Calculated properties

magnesium zinc sulfide MgZn3S4 (P-43m), temperature: 300 | Boltzmann equation in r²SCAN | average lattice thermal conductivity at room temperature (r2SCAN) 18.7 W/m-K | smallest eigenvalue of the κL tensor at room temperature (r2SCAN-BTE) 18.67 W/m-K | lattice thermal conductivity anisotropy ratio κ_max/κ_min at room temperature (BTE, r2SCAN) 1.00 | r2SCAN Boltzmann-equation mean phonon linewidth relative to frequency at room temperature 1.33 % | Wigner coherence term as a fraction of the total lattice thermal conductivity at room temperature (r2SCAN, Boltzmann transport) 1.20 %